Computed values

According to DFT (LDA), a bilayer of HfSSe (S-Hf-Se from the bottom) on SnS2 sliding from AbC AcB to AbC BaC stacking (sites lettered from the bottom, anions in capitals, strained to a common lattice) (remark: not checked against measurements) has a theoretical interlayer shear strength, sliding out of AbC BaC stacking of 467 MPa.
According to r2SCAN+rVV10, a parallel bilayer of CdI2-type ZnCl2 sliding from AbC AbC to AbC BcA stacking (stacking listed bottom to top, anions in uppercase) (remark: not checked against measurements; rough, as the fitted sliding curve is poor; the shear stress is rough) has a peak interlayer shear stress (out of AbC BcA stacking) of 232 MPa.
According to rev-vdW-DF2, parallel-stacked bilayer SnS2 sliding from AbC AbC to AbC BcA (stacking listed bottom to top, anions in uppercase) (remark: not checked against measurements) has a theoretical interlayer shear strength, sliding out of AbC AbC stacking of 467 MPa.